| Compound | Symmetry | Method | Volume per atom [Å³ per atom] |
|---|---|---|---|
| Sn₅Ge₃O₈ | P4mm | r2SCAN+rVV10 | 16 |
| Ba₂LuWO₆ | P4/mmm | MACE-MPA-0 (machine-learned potential) | 15 |
| Li₆WO₆ | R3̄ | HSE06 | 9 |
| RbKSc₂P₂O | I4mm | r2SCAN | 23 |